We ran HSE06 on r2SCAN+rVV10 geometries on Ce-doped tetragonal ZrO2 (P42/nmc) with 6.25% of the cation sites substituted (clamped to the polar phase's (111) plane at 0% biaxial strain, in its own lowest orientation, one quasi-random Zr30Ce2O64 cell) (remark: the same calculation in r2SCAN+rVV10 missed its lab check) and found that its ΔE vs. polar Pca21 film is 23.5 meV per formula unit.
When the antipolar Pbca phase of ZrO2 with Al substituted on 6.25% of the cation sites and 1.56% of the O sites vacant for charge compensation (clamped to the polar phase's (001) plane at -3% biaxial strain, in its own lowest orientation, one quasi-random Zr30Al2O63 cell) is calculated with r2SCAN meta-GGA (remark: not checked against measurements), the ΔE vs. polar Pca21 film is -49.7 meV per formula unit.
We ran DFT (PBEsol) on Pbcn-phase HfO2 with Mg substituting 3.12% of the cations, compensated by O vacancies at 1.56% of O sites (clamped to the polar phase's (001) plane at -1% biaxial strain, in its own lowest orientation, one quasi-random Hf31MgO63 cell) (remark: not checked against measurements) and found that its ΔE vs. polar Pca21 film is 66.9 meV per formula unit.
When polar orthorhombic HfO2 (S.G. 29, Pca21), 3.12% O site vacancies, uncompensated (clamped to the polar phase's (001) plane at 0% biaxial strain, in its own lowest orientation, Hf32O62 cell) is calculated with r2SCAN+rVV10 (remark: not checked against measurements), the ΔE vs. polar Pca21 film is 0.0 meV per formula unit.
When orthorhombic antipolar HfO2 (space group No. 61, Pbca) containing uncompensated oxygen vacancies on 1.56% of the O sublattice (clamped to the polar phase's (001) plane at -2% biaxial strain, in its own lowest orientation, Hf32O63 cell) is calculated with DFT-LDA (remark: not checked against measurements), the ΔE vs. polar Pca21 film is -48.5 meV per formula unit.
We ran DFT (PBEsol) on the antipolar Pbca phase of Hf0.5Zr0.5O2 with Mg substituted on 3.12% of the cation sites and 1.56% of the O sites vacant for charge compensation (clamped to the polar phase's (001) plane at -1% biaxial strain, in its own lowest orientation, one quasi-random Zr16Hf15MgO63 cell) (remark: not checked against measurements) and found that its ΔE vs. polar Pca21 film is -15.5 meV per formula unit.
We ran r2SCAN+rVV10 on Si-doped tetragonal HfO2 (P42/nmc) with 6.25% of the cation sites substituted (clamped to the polar phase's (001) plane at 0% biaxial strain, in its own lowest orientation, one quasi-random Hf30Si2O64 cell) (remark: this method missed its lab check; the tetragonal cell is distorted, and is tetragonal only on average) and found that its ΔE vs. polar Pca21 film is -15.0 meV per formula unit.
We ran HSE06 on r2SCAN+rVV10 geometries on Al-doped monoclinic Hf0.5Zr0.5O2 (P21/c) with Al on 6.25% of cation sites and charge-compensating vacancies on 1.56% of O sites (clamped to the polar phase's (001) plane at 0% biaxial strain, in its own lowest orientation, one quasi-random Hf15Zr15Al2O63 cell) (remark: not checked against measurements) and found that its ΔE vs. polar Pca21 film is -46.5 meV per formula unit.
When polar orthorhombic (Pca21) HfO2 with Sr on 3.12% of the cation sites and compensating vacancies on 1.56% of the O sites (clamped to the polar phase's (111) plane at +1% biaxial strain, in its own lowest orientation, one quasi-random Hf31SrO63 cell) is calculated with HSE06 on r2SCAN+rVV10 geometries (remark: not checked against measurements), the ΔE vs. polar Pca21 film is 0.0 meV per formula unit.
When Ca-doped monoclinic ZrO2 (P21/c) with Ca on 3.12% of cation sites and charge-compensating vacancies on 1.56% of O sites (clamped to the polar phase's (001) plane at +3% biaxial strain, in its own lowest orientation, one quasi-random Zr31CaO63 cell) is calculated with HSE06 on r2SCAN+rVV10 geometries (remark: not checked against measurements), the ΔE vs. polar Pca21 film is -121.2 meV per formula unit.
We ran DFT-LDA on tetragonal (P42/nmc) ZrO2 with Ba on 3.12% of the cation sites and compensating vacancies on 1.56% of the O sites (clamped to the polar phase's (001) plane at 0% biaxial strain, in its own lowest orientation, one quasi-random Zr31BaO63 cell) (remark: the same calculation in r2SCAN+rVV10 missed its lab check) and found that its ΔE vs. polar Pca21 film is 23.7 meV per formula unit.
When the polar Pca2₁ phase of ZrO2 with 6.25 cat.% Si (clamped to the polar phase's (111) plane at -2% biaxial strain, in its own lowest orientation, one quasi-random Zr30Si2O64 cell) is calculated with HSE06 on r2SCAN+rVV10 geometries (remark: not checked against measurements; the polar phase is strongly distorted; the best-oriented polar phase is strongly distorted), the ΔE vs. polar Pca21 film is 0.0 meV per formula unit.
When tetragonal (P42/nmc) HfO2 with Al on 6.25% of the cation sites and compensating vacancies on 1.56% of the O sites (clamped to the polar phase's (001) plane at +2% biaxial strain, in its own lowest orientation, one quasi-random Hf30Al2O63 cell) is calculated with DFT-LDA (remark: the same calculation in r2SCAN+rVV10 missed its lab check; the tetragonal cell is distorted, and is tetragonal only on average), the ΔE vs. polar Pca21 film is 22.0 meV per formula unit.
We ran DFT-LDA on centrosymmetric orthorhombic HfO2 (Pbcn) (clamped to the polar phase's (011) plane at +1% biaxial strain, in its own lowest orientation) (remark: not checked against measurements) and found that its ΔE vs. polar Pca21 film is 179.3 meV per formula unit.
We ran r2SCAN+rVV10 on the polar Pca2₁ phase of ZrO2 with 6.25 cat.% Ti (clamped to the polar phase's (001) plane at +2% biaxial strain, in its own lowest orientation, one quasi-random Zr30Ti2O64 cell) (remark: not checked against measurements) and found that its ΔE vs. polar Pca21 film is -11.0 meV per formula unit.
We ran r2SCAN+rVV10 on monoclinic (P21/c) HfO2 with Ca on 3.12% of the cation sites and compensating vacancies on 1.56% of the O sites (clamped to the polar phase's (111) plane at +2% biaxial strain, in its own lowest orientation, one quasi-random Hf31CaO63 cell) (remark: not checked against measurements) and found that its ΔE vs. polar Pca21 film is -9.1 meV per formula unit.
When Ge-doped tetragonal ZrO2 (P42/nmc) with 6.25% of the cation sites substituted (clamped to the polar phase's (111) plane at -1% biaxial strain, in its own lowest orientation, one quasi-random Zr30Ge2O64 cell) is calculated with r2SCAN+rVV10 (remark: this method missed its lab check), the ΔE vs. polar Pca21 film is -25.8 meV per formula unit.
We ran r2SCAN meta-GGA on polar orthorhombic (Pca21) ZrO2 with Y on 6.25% of the cation sites and Ta on 6.25% of the cation sites (clamped to the polar phase's (001) plane at +2% biaxial strain, in its own lowest orientation, one quasi-random Zr28Y2Ta2O64 cell) (remark: not checked against measurements) and found that its ΔE vs. polar Pca21 film is -10.8 meV per formula unit.
When tetragonal (P42/nmc) Hf0.5Zr0.5O2 with Ca on 3.12% of the cation sites and compensating vacancies on 1.56% of the O sites (clamped to the polar phase's (111) plane at +1% biaxial strain, in its own lowest orientation, one quasi-random Zr16Hf15CaO63 cell) is calculated with DFT (PBEsol) (remark: the same calculation in r2SCAN+rVV10 missed its lab check), the ΔE vs. polar Pca21 film is 28.7 meV per formula unit.
When the antipolar Pbca phase of Hf0.5Zr0.5O2 with Y substituted on 6.25% of the cation sites and 1.56% of the O sites vacant for charge compensation (clamped to the polar phase's (001) plane at 0% biaxial strain, in its own lowest orientation, one quasi-random Hf15Zr15Y2O63 cell) is calculated with DFT (PBEsol) (remark: not checked against measurements), the ΔE vs. polar Pca21 film is -8.4 meV per formula unit.
When Ba-doped monoclinic HfO2 (P21/c) with Ba on 3.12% of cation sites and charge-compensating vacancies on 1.56% of O sites (clamped to the polar phase's (001) plane at -1% biaxial strain, in its own lowest orientation, one quasi-random Hf31BaO63 cell) is calculated with DFT-LDA (remark: not checked against measurements), the ΔE vs. polar Pca21 film is -25.3 meV per formula unit.
We ran HSE06 on r2SCAN+rVV10 geometries on Ti-doped tetragonal Hf0.5Zr0.5O2 (P42/nmc) with 6.25% of the cation sites substituted (clamped to the polar phase's (111) plane at +2% biaxial strain, in its own lowest orientation, one quasi-random Hf15Zr15Ti2O64 cell) (remark: the same calculation in r2SCAN+rVV10 missed its lab check; the tetragonal cell is distorted, and is tetragonal only on average) and found that its ΔE vs. polar Pca21 film is 17.4 meV per formula unit.
When Y-doped monoclinic ZrO2 (P21/c) with Y on 6.25% of cation sites and charge-compensating vacancies on 1.56% of O sites (clamped to the polar phase's (001) plane at +3% biaxial strain, in its own lowest orientation, one quasi-random Zr30Y2O63 cell) is calculated with DFT-LDA (remark: not checked against measurements), the ΔE vs. polar Pca21 film is -95.8 meV per formula unit.
We ran DFT-LDA on the antipolar Pbca phase of Hf0.5Zr0.5O2 with La substituted on 6.25% of the cation sites and 1.56% of the O sites vacant for charge compensation (clamped to the polar phase's (111) plane at 0% biaxial strain, in its own lowest orientation, one quasi-random Hf15Zr15La2O63 cell) (remark: not checked against measurements) and found that its ΔE vs. polar Pca21 film is -9.7 meV per formula unit.